{"compound": "Sr5YS6", "space_group": "C2/m", "method": "r2SCAN+rVV10", "absorption cross section per unit volume of a small sphere in water from 400 to 700 nm [μm²/μm³]": 0.91, "absorption cross section per unit volume of a small sphere in water from 700 to 1350 nm [μm²/μm³]": 20}
{"compound": "La3MgN", "space_group": "Pmmm", "method": "r2SCAN+rVV10", "width of the photon-energy range with hyperbolic dispersion [eV]": 0.00, "average interband ε₂ between 800 and 2500 nm": 31}